oxygen vacancy (V_O) in low-density amorphous InGaZnO4 (ρ = 5.24 g/cm³), number of atoms: 168, sample index: 4
functional: DD-PBE0 + transition-state theory with r²SCAN prefactors
remark: a learned potential made the glass; not checked against measurements
log10 D (cm²/s) at 100 °C, q = +2: -26.7
log10 D (cm²/s) at 200 °C, q = +2: -21.6
log10 D (cm²/s) at 300 °C, q = +2: -18.3
log10 D (cm²/s) at 400 °C, q = +2: -15.9